When Al4Ga2Sb5As (R3) is calculated with MACE-MPA-0 (machine-learned potential), the bulk modulus is 53 GPa.

We ran DFT-LDA on HfPt3S8 (P-3m1) (+3% (0001) biaxial strain) and found that its calculated band gap is 0.2 eV.

When SrCu2Te2 (I4/mmm) ([100] axis strained uniaxially by +2.4%) is calculated with LDA (VWN), the calculated smallest direct gap is 0.334 eV.

When TaW2Ru (Pm) is calculated with optB86b-vdW, the energy of formation is 0.0 eV/atom.

When Mg2KInS4 (I-42m) is calculated with r2SCAN+D4 (remark: without LO-TO splitting), the top optical phonon is 340 cm-1.

When CoPtAl5 (Cm) is calculated with DFT-LDA, the density of states within about 0.2 eV of the Fermi level is 0.413 states/eV per atom.

We ran r2SCAN meta-GGA on ScPS2Se2 (C2) (remark: doubtful) and found that its static permittivity is 14.

When In2AlP2As (P3m1) (+0.5% biaxial strain in the (0001) plane) is calculated with DFT (PBEsol), the volume is 25 Å³/atom.

We ran HISS on Ga2AlB2P5 (R3m) and found that its mean electron mass is 0.35 m_e.

When In2AlGaS4 (P1) is calculated with HSE06 hybrid DFT, the calculated band gap is 1.3 eV.

When Sr2Ag2AsPO8 (Amm2) ([010] axis strained uniaxially by -2%) is calculated with DFT (PBEsol) (remark: without LO-TO splitting), the top optical phonon is 991 cm-1.

We ran DFT (PBEsol) on RuAl5 (Pmmm) (remark: without LO-TO splitting) and found that its top optical phonon is 424 cm-1.

When Ti2NbAl5 (Pmmm) is calculated with DFT (PBEsol), the volume is 16 Å³/atom.

When La2O2Se (I4/mmm) (+1% (001) biaxial strain) is calculated with DD-RSH-CAM, the calculated smallest direct gap is 3.927 eV.

When Mg2HgZn2Te5 (R3m) is calculated with r2SCAN+SOC, the volume is 32 Å³/atom.

When MgAgCl3 (P-31m) (+1.2% (11-20) biaxial strain) is calculated with DFT (PBEsol), the lowest optical phonon at the zone centre (negative if imaginary) is 35.48 cm⁻¹, the mean electronic relative permittivity is 3.505 and the long-wavelength refractive index (mean over directions) is 1.872.

We ran MACE-MPA-0+D3(BJ) (machine-learned potential) on ZnSnO3 (Amm2) and found that its volume is 17 Å³/atom.

We ran r2SCAN meta-GGA on NiAl (C2/m) (remark: without LO-TO splitting) and found that its top optical phonon is 399 cm-1.

When Ta2Mo3IrAl2 (P4mm) is calculated with BEEF-vdW, the energy of formation is -0.2 eV/atom.

We ran DFT (PBEsol) on KCoO2 (P4/nmm) ((001) plane strained biaxially by +2%, remaining dimensions unchanged) (remark: not the ground state) and found that its net moment is 1.0 μB/atom.

When MoNbV4 (F-43m) is calculated with HSE06 hybrid DFT, the calculated band gap is 0.0 eV.

When TeBr3 (Cm) is calculated with PET-MAD-S 1.6+D3(BJ) (machine-learned potential) (remark: without LO-TO splitting), the top optical phonon is 234 cm-1.

As measured, Cu2Al (phase not stated) has a formation enthalpy of -16.5 kcal/mol (298 K). We ran PBEsol+D3 on Cu2Al (P-3m1) and found that its energy of formation is -0.2 eV/atom.

When MnRuAuAl (F-43m) is calculated with AM05, the net moment is 1.0 μB/atom.